Simulation summary

amorphous InGaZnO4 (cooled at 3 K/ps), O atom (bonded to 2 Ga and 1 Zn; 3.72 Å from the defect) at an O vacancy holding two H (charge +2; as one H on metal and a hydroxyl; the missing O was bonded to 2 In, 1 Ga and 1 Zn; nearest metals Ga at 1.9 Å, Zn at 2.1 Å, In at 2.3 Å, In at 2.5 Å and Zn at 3.3 Å) | LAK on r2SCAN geometries (remark: such values missed their lab check; a learned potential made the glass; the sign means little, as η is near 1) | C_Q(¹⁷O) 2.94 MHz